At the LDA on r2SCAN+rVV10 geometries level, a substrate-free ZrO2 film with a thickness of 6 cation layers, cut parallel to the (001) plane of the polar Pca21 crystal (polar axis along c, 1×2 cell of 53 Å² with 2 La on Zr sites in the middle layers, 1 O vacancy, and 2 each of OH⁻ added on the positive face and H⁺ on the negative face) (remark: not checked against measurements; the doped film is only metastable; includes a rearrangement of a face; sensitive to the arrangement of H; its sign can depend on which middle layer the dopants took) shows a change on doping in the vacuum-level step (polarization's positive face minus polarization's negative face) of -1.39 eV.
According to LAK on r2SCAN geometries, an In atom (bonded to 6 O; 3.65 Å from the defect) at interstitial H (charge -1; as a hydroxyl; nearest metals Ga at 2.3 Å, Ga at 2.3 Å, Ga at 2.7 Å, In at 2.8 Å and In at 2.9 Å) in In-Ga-Zn oxide (amorphous, 2:3:1 metal atomic ratio) (remark: such values missed their lab check, which had only other elements; a learned potential made the glass; metals trap two of the electrons, and in HSE06 such forms are almost never as stable as charge +1) has a quadrupole coupling C_Q of ¹¹⁵In of 190 MHz.
According to r2SCAN+rVV10, In_2 cluster on TiN(111) with NH at 100% of the next-layer N sites (lowest-energy geometry found, no chemical reaction with the support) (remark: this method missed its lab check; an idealized termination) has a binding energy per atom against isolated adatoms (positive if bound) of -0.12 eV, an energy to detach one atom as an isolated adatom of -0.24 eV and a binding energy per atom against free atoms (positive if bound) of 1.89 eV.
According to r2SCAN ΔSCF on r2SCAN+rVV10 geometries, a surface Hf atom (bonded to 5 O, and to N of the adsorbate; 0.6 Å below the adsorbate-free surface's top heavy atom; one of 2 alike) beside intact adsorbed Hf(NMe2)4 on clean monoclinic HfO2(001) surface (at a coverage of 0.95/nm²) (remark: its lab check passed, but had no case like this; the surface is metastable, as it has a lower form; partly dissociated, with a bond stretched by over 18%; includes a rearrangement of the slab; its calibration, in a metal, may not carry over; less sure for a transition metal in a compound) has a core-level Hf 4f7/2 binding energy (from the vacuum level of the adsorbate-free surface, calibrated to one measured line) of 21.77 eV.
According to rev-vdW-DF2, Si2H6 adsorbed on Si-terminated MnP-type RhSi(011) (axes b < a < c) precovered with 4.4 PF3 per nm² (periodic surface cell of 1.58 square nanometres) (remark: this method missed its lab check on clean surfaces; an adsorbed state may be short-lived; it binds differently on the clean surface) has a change in adsorption energy from the clean surface (positive if weaker) of 0.53 eV.
According to HSE, the point defect Te_O in m-ZrO2 (charge +1, spin 1/2, on the O site with 3 Zr at a mean 2.09 Å, about C1 symmetry, nucleus: O with 4 Zr at 2.09 to 2.38 Å, 2.87 Å from the atom with the most spin) (remark: this charge is never the stable one) has a net p spin on the atom (in its PAW sphere) of 0.009 electrons.
At the HSE06 (partly with r2SCAN force constants) + T-matrix level, Sn on Al's site in alpha-Al2O3 (R-3c) (charge -1) (remark: not checked against measurements; the defect's scattering is probably a little low; a charged defect's resonance can depend on the cell's size) shows a lowest resonant phonon-scattering frequency (sharp or broad, from the scattering phase shifts) of 3.5 THz.
At the rev-vdW-DF2 + harmonic transition-state theory level, inward hopping of F at the Si termination of NiSi2(111) (adsorbed fluorine at 5.9 atoms per nm² (3 per cell), only the most loosely bound atom below the surface, moving from its most favorable site at most 2.58 Å deep to the most favorable one between 2.58 and 5.16 Å deep) (remark: not checked against measurements; a whole plane shifted sideways, so it may depend on the slab's size) shows a log10 of the rate constant in s⁻¹ (200 °C) of 3.0, a log10 of the rate constant in s⁻¹ (300 °C) of 4.6 and a log10 of the rate constant in s⁻¹ (400 °C) of 5.8.
At the rev-vdW-DF2 level, SiH4 on Mo(321) with 10.8 preadsorbed F atoms per nm² (periodic surface cell of 1.11 square nanometres) (remark: the layer rearranges into a higher form than its reference, and a lower one may exist; an adsorbed state may be short-lived; it may split as it lands) shows a net Bader charge on the adsorbate of -0.46 e, a work function change on adsorption of 0.19 eV and a highest harmonic wavenumber of the adsorbate of 2182 cm-1.
According to RPBE, Ag/Zr(0001) (single adatom) (remark: the same calculation in r2SCAN+rVV10 missed its lab check on barriers; the program warned about an electronic state; the slab's magnetism may be an artefact) has a hopping diffusion barrier in the easiest direction of 0.062 eV.
At the r2SCAN on HSE06 geometries level, the In_Si–Cr_i complex in Si (charge 0, spin 5/2, about C3v symmetry, nucleus: Cr with 9 Si at 2.50 to 2.81 Å and 1 In at 2.64 Å, part of the defect and with the most spin) shows a net spin on the atom (in its Voronoi cell) of 3.777 electrons.
According to r²SCAN, a C vacancy near the interface of SiO2 on 4H-SiC(1-100) (0.2 Å into the 4H-SiC from interface 1, at a site bonded to 1 O + 3 Si, Fermi level at the VBM of 4H-SiC, against graphite) (remark: one site in one model; the defect moves or rebonds away from this site; not checked against measurements) has a formation energy (charge +2) of -2.52 eV.
According to r2SCAN+rVV10, a free-standing (001) film of 6 cation layers cut from antipolar orthorhombic (Pbca) Hf0.5Zr0.5O2 (indexed on a 10.0 × 5.2 × 5.1 Å cell, Hf and Zr in alternate planes, with 2 HF taken up on each face per 53 Å² cell) (remark: not checked against measurements) has a mean cation Bader charge in cation layer 1 (counted from the surface, mean of both faces) of 2.67 e, a mean cation Bader charge in cation layer 2 (counted from the surface, mean of both faces) of 2.67 e and a mean cation Bader charge in cation layer 3 (counted from the surface, mean of both faces) of 2.67 e.
According to HSE06 on r2SCAN geometries, an O atom (bonded to 1 Ga and 3 Zn; 3.70 Å from the defect) at an O vacancy (charge 0; the missing O was bonded to 2 Ga and 1 Zn; nearest metals Ga at 1.7 Å, Zn at 1.7 Å, Ga at 2.4 Å, Ga at 3.2 Å and Ga at 3.5 Å) in amorphous Ga-Zn oxide (Ga:Zn = 2:1) (remark: such values missed their lab check; a learned potential made the glass) has a quadrupole coupling C_Q of ¹⁷O of -1.98 MHz.
At the ωB97X-D3(BJ) level, the gas-phase reaction NbF2I3 + HI → NbFI4 + HF shows an activation entropy at 298 K and 1 bar (from separated reactants, singlet path) of -144.3 J/(mol K) and a zero-point contribution to the activation enthalpy (from separated reactants, singlet path) of -0.5 kJ/mol.
According to HSE, an N dangling bond (backed by two Si) near the interface of Si3N4 on Si(001) (z = 3.1 Å into amorphous Si3N4, with z = 0 at interface 1) (remark: one site in one model; one charge is only metastable; the glass itself may hold the carrier; this method missed its lab check) has a transition level above valence band of Si (0/-1) of -0.44 eV.
According to ωB97M-V//ωB97X-D3(BJ), gaseous V(SMe)4⁻ (anion of: tetrakis(methanethiolato)vanadium) has a ground-state spin multiplicity of 3.
At the rev-vdW-DF2 with HSE06 band edges level, the point defect Mg_In in InAl3P4 (P-43m) (ordered compound, μi set to the pure elements) (remark: not checked against measurements) shows a formation energy with Fermi level in mid gap of -0.37 eV and a most stable charge with Fermi level in mid gap of -1 e.
According to r²SCAN, HfO2:(Mg,Mo) in the polar Pca2₁ phase, on 3.12% and 3.12% of cation sites respectively (σ = 0, single SQS configuration, Hf30MgMoO64) has a mean static permittivity (at fixed strain) of 23.1, a static permittivity along the long axis a (at fixed strain) of 20.2, a static permittivity along b (at fixed strain) of 24.8 and a static permittivity along the polar axis c (at fixed strain) of 24.5.
According to r²SCAN, the C_N defect near the Al2O3-on-GaN(0001) interface (4.1 Å deep in GaN, interface 1, Ga-face (0001) GaN/Al2O3) (remark: one site in one model; shallow levels aren't counted) has a stable charge with the Fermi level at the VBM of GaN of 0.00 e and a stable charge with the Fermi level at the CBM of GaN of -1 e.
At the ωB97M-V//ωB97X-D3(BJ) level, the gas-phase abstraction Si(CH3)3(N(CH3)2) + NH2 → Si(CH2)(CH3)2(N(CH3)2) + NH3 shows a reaction enthalpy at 298 K of -23.4 kJ/mol, a Gibbs energy of reaction at 100 °C and 1 bar of -25.3 kJ/mol, a Gibbs energy of reaction at 200 °C and 1 bar of -25.6 kJ/mol, a Gibbs energy of reaction at 300 °C and 1 bar of -26.0 kJ/mol and a Gibbs energy of reaction at 400 °C and 1 bar of -26.3 kJ/mol.
At the RPBE//rev-vdW-DF2 level, the reaction Sc(N(CH3)2)2* → Sc(N(CH3)2)* + N(CH3)2* on Sc/Si-terminated ScSi(010) (axes c < a < b) (remark: this method puts whole depositions too far uphill) shows a reaction energy (each species adsorbed separately) of 0.73 eV.
At the PBE0-D3(BJ)//ωB97X-D3(BJ) level, the gas-phase DEA channel Cr(CO)4(PF3) + e⁻ → Cr(CO)4⁻ + PF3 (remark: not checked against measurements) shows a thermochemical threshold energy at 0 K of -0.18 eV.
At the r2SCAN molecular dynamics level, one impact of a neutral 25 eV F atom on monolayer of MoS2 (incident along the normal, on a line that passes 1.44 Å from S at the top and 1.89 Å from S at the top, slab at 0 K, depths below the host's highest atom, negative above it) (remark: one trajectory, not a mean) shows a distance from the projectile to its nearest atom (at 25.6 fs) of 1.72 Å, a distance from the projectile to its nearest atom (at 34.8 fs) of 1.83 Å, a distance from the projectile to its nearest atom (at 45.3 fs) of 1.52 Å, a distance from the projectile to its nearest atom (at 60.6 fs) of 2.45 Å and a distance from the projectile to its nearest atom (at 70.8 fs) of 3.35 Å.